Computed values

compound; case; method; remark; largest opposing on-site moment, absolute value inside the PAW augmentation sphere [μB]; maximum atomic magnetic moment, absolute value integrated over the PAW sphere [μB]
one H2S molecule on free-standing graphene with a six-atom hole (one ring); dissociated and chemisorbed; RPBE-D3(0) on r2SCAN+rVV10 geometries; one such state, which may not be the lowest; 0.52; 0.52